Calculated properties

At the MS0 level, Sc$_{2}$C (R$\bar{3}$m) shows a ΔE$_{f}$ of -0.5 eV atom⁻¹.
At the HSE06 level, SnSrF$_{6}$ (Fm$\bar{3}$m) shows a ΔE$_{f}$ of -3.2 eV atom⁻¹.
At the SevenNet-l3i5 (machine-learned potential) level, NbTa2Ru3 (Cmmm) shows a ΔE$_{f}$ of -0.3 eV atom⁻¹.
At the optB88-vdW level, MoWS$_{2}$Se$_{2}$ (P$\bar{6}$m2) shows a ΔE$_{f}$ of -0.8 eV atom⁻¹.